Calculated properties

Calculations on a native Te interstitial (Te_i) in CdTe (charge state +2) with r2SCAN (remark: such values missed their lab check, which had only other elements; metastable, as the same atoms form a lower defect) yield an initial-state Te 3d core-level shift ΔE_B with respect to the perfect crystal for the atom at 4.0 Å from the defect centre of 0.50 eV, an initial-state Cd 3d core-level shift ΔE_B with respect to the perfect crystal for the atom at 4.1 Å from the defect centre of 0.46 eV, an initial-state Cd 3d core-level shift (CLS) in binding energy vs. pristine bulk, mean over 2 atoms 4.2 Å from the defect centre of 0.49 eV, an initial-state Te 3d core-level shift (CLS) in binding energy vs. pristine bulk, mean over 2 atoms 4.5 Å from the defect centre of 0.58 eV, an initial-state Cd 3d core-level shift ΔE_B with respect to the perfect crystal for the atom at 4.5 Å from the defect centre of 0.51 eV and an initial-state Te 3d core-level shift ΔE_B with respect to the perfect crystal for the atom at 4.7 Å from the defect centre of 0.54 eV.